compound, space group, system, functional, remark, substitution energy E_sub [eV]
ordered W₀.₂₅Mo₀.₇₅N, Cm, "Sn atom occupying a W lattice site (SnW) (site 1 of 2), 1/4 substitution", PW91, doubtful: it includes the strain energy of another functional's geometry, 4.13
TaNbCr4, F-43m, "V substituting for Ta, 1 in 4", PBEsol, -, 0.60
Cd2Zn2Se3Te, Pmm2, "P substituting for Se (site 2 of 2), 1 in 12", BLYP, doubtful: it includes the strain energy of another functional's geometry, 1.73
Au₂S, Pn3̄m, "Cd atom occupying an Au lattice site (CdAu), 1/16 substitution", PBE+D3, doubtful: it includes the strain energy of another functional's geometry, 0.72
InGaSSe, R3m, "Pb substituting for In, 1 in 7", PBEsol+D3(BJ), doubtful: it includes the strain energy of another functional's geometry, 1.60
GeSi7, P21/m, "Sb substituting for Si (site 4 of 7), 1 in 28", LDA, doubtful: it includes the strain energy of another functional's geometry, 0.90
α-Si₃N₄, -, "B atom occupying a Si lattice site (BSi) (site 2 of 2), 1/12 substitution", WC, doubtful: it includes the strain energy of another functional's geometry, 2.27
TiTaNbC₃, P3m1, "Mn atom occupying a Ti lattice site (MnTi), 1/4 substitution", MACE-MPA-0 (machine-learned potential), -, 3.08